First-principles data

With harmonic transition-state theory on optB88-vdW//rev-vdW-DF2, we obtain for Si2H6(ads) → SiH3SiH2(ads) + H(ads) on hexagonal MoSi2(10-11) (Si termination) (remark: the same calculation in rev-vdW-DF2 missed its lab check on barriers; a bond is so stretched that an adsorbate may be little more than its pieces; the saddle is mainly another motion than the bond's breaking) a log10(k_rev/s⁻¹) at 300 °C, per site at unit coverages of 4.1.

Calculations on the surface reaction AlH3F* → AlH3* + F* on the Al-terminated γ-TiAl(110) surface with harmonic transition-state theory on rev-vdW-DF2 (remark: this method missed its lab check on barriers; the barrier may be far too high, as the path may not begin at the reactant's lowest pose) yield a log10(k_rev/s⁻¹) at 300 °C, per site at unit coverages of 9.7.

Calculations on the reaction Zn(Me-amd)(C2H5)* → Zn(C2H5)* + Me-amd* on Ru(0001) (Me-amd: N,N'-dimethylacetamidinate) with harmonic transition-state theory on rev-vdW-DF2 (remark: this method missed its lab check on barriers; no saddle, as the path falls straight to the products; a reactant or product has no intact minimum) yield a log10(k_rev/s⁻¹) at 300 °C, per site at unit coverages of 9.1.

With harmonic transition-state theory on optB88-vdW//rev-vdW-DF2, we obtain for H2* dissociation to 2 H* on N(CH3)2/Mo(110) at a coverage of 2.7 N(CH3)2/nm² (1.12 nm² cell) (remark: the same calculation in rev-vdW-DF2 missed its lab check on clean surfaces' barriers) a log10(k_rev/s⁻¹) at 300 °C, per site at unit coverages of 4.1 and a log10 of the unblocked reaction probability per gas-surface encounter at 300 °C (no blocking by the layer) of 0.0.

Calculations on the reaction ScCp3* → Sc(cyclo[CCHCHCHCH])Cp2* + H* on Al/Sc-terminated Al3Sc(111) with harmonic transition-state theory on optB88-vdW//rev-vdW-DF2 (remark: the same calculation in rev-vdW-DF2 missed its lab check on barriers; the surface itself rearranges; a lower path, on which other bonds change too, may exist) yield a log10(k_rev/s⁻¹) at 300 °C, per site at unit coverages of -3.3.

Calculations on the reaction hfac* + HI* → Hhfac* + I* on Rh(111) (Hhfac: hexafluoroacetylacetone (enol), hfac: hexafluoroacetylacetonate) with harmonic transition-state theory on r²SCAN+rVV10//rev-vdW-DF2 (remark: the same calculation in rev-vdW-DF2 missed its lab check on barriers; the slab's lower magnetic state isn't used) yield a log10(k_rev/s⁻¹) at 300 °C, per site at unit coverages of -3.0.

Calculations on W(CH3NCH2)* → W* + CH3NCH2* on Si-terminated WSi2(112) in its tetragonal structure with harmonic transition-state theory on RPBE//rev-vdW-DF2 (remark: the surface itself rearranges; an earlier saddle may be higher) yield a log10(k_rev/s⁻¹) at 300 °C, per site at unit coverages of 9.5.

With harmonic transition-state theory on r²SCAN+rVV10//rev-vdW-DF2, we obtain for HF(ads) → F(ads) + H(ads) on Ir(211) with 14.6 F atoms per nm² preadsorbed (1.09 nm² cell) (remark: the same calculation in rev-vdW-DF2 missed its lab check on clean surfaces' barriers; the layer rearranges into a higher form than its reference, and a lower one may exist; the layer has a lower arrangement that the search missed; only an estimate, as no saddle converged) a log10(k_rev/s⁻¹) at 300 °C, per site at unit coverages of 8.6.

With harmonic transition-state theory on r²SCAN+rVV10//rev-vdW-DF2, we obtain for the reaction Mo(N(CH3)2)2(NH3)* → Mo(N(CH3)2)2* + NH3* on Mo/N-terminated β-Mo2N(001) (remark: the same calculation in rev-vdW-DF2 missed its lab check on barriers; the program warned about an electronic state) a log10(k_rev/s⁻¹) at 300 °C, per site at unit coverages of 3.3.

With harmonic transition-state theory on rev-vdW-DF2, we obtain for the reaction TiI4* + Si* → TiI3* + SiI* on Si-terminated C54-TiSi2(111) (remark: this method missed its lab check on barriers) a log10(k_rev/s⁻¹) at 300 °C, per site at unit coverages of 6.5.

Calculations on the step in which adsorbed AlH(CH3)2Cl and adsorbed RuCl3 react to give adsorbed Al(CH3)2Cl and adsorbed RuHCl3 on Al-terminated RuAl(100) with harmonic transition-state theory on RPBE//rev-vdW-DF2 (remark: the barrier may be far too high, as the path may not begin at the reactant's lowest pose) yield a log10(k_rev/s⁻¹) at 300 °C, per site at unit coverages of -0.7.

Calculations on the reaction SiClI3* → SiI3* + Cl* on Co/Si-terminated CoSi(100) with harmonic transition-state theory on RPBE//rev-vdW-DF2 yield a log10(k_rev/s⁻¹) at 300 °C, per site at unit coverages of 0.9 and a common logarithm of the reaction probability per molecule striking the surface from the gas at 300 °C of -3.0.

Calculations on the reaction Co(iPr-dad)2* → Co(CH3CH(CH3)NCHCHNC(CH3)CH3)(iPr-dad)* + H* on Al/Co-terminated CoAl(110) (iPr-dad: 1,4-diisopropyl-1,4-diazabutadiene) with harmonic transition-state theory on r²SCAN+rVV10//rev-vdW-DF2 (remark: the same calculation in rev-vdW-DF2 missed its lab check on barriers; the program warned about an electronic state; the slab's lower magnetic state isn't used) yield a log10(k_rev/s⁻¹) at 300 °C, per site at unit coverages of -10.1 and a common logarithm of the reaction probability per molecule striking the surface from the gas at 300 °C of 0.0.

Calculations on the reaction SiH3SiH* → SiH3* + SiH* on Ru/Si-terminated CsCl-type RuSi(110) with harmonic transition-state theory on optB88-vdW//rev-vdW-DF2 (remark: the same calculation in rev-vdW-DF2 missed its lab check on barriers) yield a log10(k_rev/s⁻¹) at 300 °C, per site at unit coverages of 7.9.

Calculations on the splitting of surface-bound HI into adsorbed hydrogen and iodine atoms on Si-terminated TaSi2(10-12) with harmonic transition-state theory on optB88-vdW//rev-vdW-DF2 (remark: the same calculation in rev-vdW-DF2 missed its lab check on barriers; the surface itself rearranges) yield a log10(k_rev/s⁻¹) at 300 °C, per site at unit coverages of -1.0.

Calculations on scission of surface-bound Al(CH₃)Cl₂ into surface-bound AlCl₂ and CH₃ on Co(0001) with harmonic transition-state theory on rev-vdW-DF2 (remark: this method missed its lab check on barriers; no saddle, as the path falls straight to the products; a reactant or product has no intact minimum) yield a log10(k_rev/s⁻¹) at 300 °C, per site at unit coverages of 9.3.